Simulation summary

| formula | space group | method | result |
|---|---|---|---|
| C$_{32}$H$_{28}$N$_{10}$O$_4$S$_2$ | P$\bar{1}$, triclinic | r2SCAN+rVV10 | mean Bader effective charge Q$_B$ of C 0.24 e; mean Bader effective charge Q$_B$ of H 0.17 e; mean Bader effective charge Q$_B$ of O -1.38 e; mean Bader effective charge Q$_B$ of N -1.33 e; mean Bader effective charge Q$_B$ of S 3.15 e |
| Sc$_4$C$_2$S | Cmcm, orthorhombic | r2SCAN | mean Bader effective charge Q$_B$ of Sc 1.57 e; mean Bader effective charge Q$_B$ of C -2.29 e; mean Bader effective charge Q$_B$ of S -1.60 e |
| BaCo2V2O8 | R-3 | r2SCAN+U | mean Bader effective charge Q$_B$ of Ba 1.67 e; mean Bader effective charge Q$_B$ of Co 1.46 e; mean Bader effective charge Q$_B$ of V 2.24 e; mean Bader effective charge Q$_B$ of O -1.13 e |
| EuBiO$_2$F | P2$_1$/m, monoclinic | r2SCAN | mean Bader effective charge Q$_B$ of Eu 1.85 e; mean Bader effective charge Q$_B$ of Bi 1.59 e; mean Bader effective charge Q$_B$ of O -1.30 e; mean Bader effective charge Q$_B$ of F -0.85 e |
| CaSc | P4/nmm | r2SCAN | mean Bader effective charge Q$_B$ of Ca 0.97 e; mean Bader effective charge Q$_B$ of Sc -0.60 e |
| ZrNiPdAl | P6$_3$mc, hexagonal | r2SCAN | mean Bader effective charge Q$_B$ of Zr 1.71 e; mean Bader effective charge Q$_B$ of Ni -1.41 e; mean Bader effective charge Q$_B$ of Pd -1.85 e; mean Bader effective charge Q$_B$ of Al 1.55 e |
| Ba2LuAlSe5 | P-1 | r2SCAN+rVV10 | mean Bader effective charge Q$_B$ of Ba 1.47 e; mean Bader effective charge Q$_B$ of Lu 1.92 e; mean Bader effective charge Q$_B$ of Al 2.23 e; mean Bader effective charge Q$_B$ of Se -1.42 e |
| KSbB2O6 | Cc | r2SCAN | mean Bader effective charge Q$_B$ of K 0.89 e; mean Bader effective charge Q$_B$ of Sb 3.19 e; mean Bader effective charge Q$_B$ of B 2.42 e; mean Bader effective charge Q$_B$ of O -1.49 e |
| Fe$_{14}$ZnSi | P4/mmm, tetragonal | r2SCAN | mean Bader effective charge Q$_B$ of Fe 0.03 e; mean Bader effective charge Q$_B$ of Zn -0.09 e; mean Bader effective charge Q$_B$ of Si -0.36 e |
| Sr2Mg3In4Al | P-4m2 | r2SCAN | mean Bader effective charge Q$_B$ of Sr 1.35 e; mean Bader effective charge Q$_B$ of Mg 1.33 e; mean Bader effective charge Q$_B$ of In -1.69 e; mean Bader effective charge Q$_B$ of Al 0.09 e |
| VPd4Ag | Pmmm | r2SCAN | mean Bader effective charge Q$_B$ of V 1.17 e; mean Bader effective charge Q$_B$ of Pd -0.32 e; mean Bader effective charge Q$_B$ of Ag 0.12 e |
| CaSnN2 | Pna21 | r2SCAN | mean Bader effective charge Q$_B$ of Ca 1.50 e; mean Bader effective charge Q$_B$ of Sn 1.95 e; mean Bader effective charge Q$_B$ of N -1.73 e |